Ni2V2O7 (P21/c) was studied in HSE06, on the structure from r2SCAN+U, where its high-frequency dielectric constant equals 4.45.
Within DFT-HSE06, TiNaCsO₃ (Cmcm, No. 63) is found to have a high-frequency dielectric constant of 3.22, a frequency of the softest optical mode at the Brillouin-zone center of 40 1/cm and a highest Γ-point phonon frequency including LO–TO splitting of 865 1/cm.
CaSnO3 (Pnma) was studied in DFT-r2SCAN, where its high-frequency dielectric constant equals 3.94, its frequency of the softest optical mode at the Brillouin-zone center equals 103 1/cm and its highest Γ-point phonon frequency including LO–TO splitting equals 726 1/cm.
tetragonal perovskite VPbO₃ was studied in HSE06, on the structure from r2SCAN, where its high-frequency dielectric constant equals 5.13.
Within r2SCANh, GaInO₃ II is found to have a high-frequency dielectric constant of 3.87, a frequency of the softest optical mode at the Brillouin-zone center of 88 1/cm and a highest Γ-point phonon frequency including LO–TO splitting of 688 1/cm.
Nb₄Ti₃BaO₁₇ (Cmcm, No. 63) was studied in r2SCANh, where its high-frequency dielectric constant equals 5.07, its frequency of the softest optical mode at the Brillouin-zone center equals 10 1/cm and its highest Γ-point phonon frequency including LO–TO splitting equals 931 1/cm.
Within DFT-r2SCAN, AuAlSiO4 (R3c) is found to have a high-frequency dielectric constant of 2.53, a frequency of the softest optical mode at the Brillouin-zone center of 33 1/cm, a highest Γ-point phonon frequency including LO–TO splitting of 1130 1/cm and a mean polar phonon frequency of 138 1/cm.
MgAg₂SiTe₄ (I4̄2m, No. 121) was studied in r2SCANh, where its high-frequency dielectric constant equals 7.27, its frequency of the softest optical mode at the Brillouin-zone center equals 36 1/cm and its highest Γ-point phonon frequency including LO–TO splitting equals 372 1/cm.
Within HSE06, on the structure from r2SCAN+U, monoclinic ferric orthophosphate (P2₁/c, No. 14) is found to have a high-frequency dielectric constant of 3.08.
Within r2SCANh, SnLa₂CaO₆ (R3̄, No. 148) is found to have a high-frequency dielectric constant of 3.97, a frequency of the softest optical mode at the Brillouin-zone center of 92 1/cm and a highest Γ-point phonon frequency including LO–TO splitting of 663 1/cm.
Al₂GeS (I4̄2d, No. 122) was studied in DFT-r2SCAN, where its high-frequency dielectric constant equals 8.90, its frequency of the softest optical mode at the Brillouin-zone center equals 104 1/cm, its highest Γ-point phonon frequency including LO–TO splitting equals 428 1/cm and its mean polar phonon frequency equals 324 1/cm.
Within DFT-r2SCAN, Cd(OH)Cl (cadmium hydroxide chloride) (P6₃mc, No. 186) is found to have a high-frequency dielectric constant of 3.38.
huntite-type gadolinium gallium borate was studied in HSE06, on the structure from r2SCAN, where its high-frequency dielectric constant equals 3.25.
CoMn₂O₄ (cobalt manganite) (I4₁/amd, No. 141) was studied in HSE06, on the structure from r2SCAN+U, where its high-frequency dielectric constant equals 4.88.
Within DFT-r2SCAN, B3 zinc monoxide is found to have a high-frequency dielectric constant of 4.49. In experiments on ZnO (P63mc), the electronic permittivity is 3.76.
Within PBE0, Sn₃TiCa₄Si₄O₂₀ (P1̄, No. 2) is found to have a high-frequency dielectric constant of 3.22, a frequency of the softest optical mode at the Brillouin-zone center of 54 1/cm and a highest Γ-point phonon frequency including LO–TO splitting of 1022 1/cm.